Compound  Symmetry  Method  Density of states within about 0.4 eV of the Fermi level [states/eV per atom]
Ag3 Bi1 Se4  Pmn21, no. 31  DFT (r2SCAN)  0.510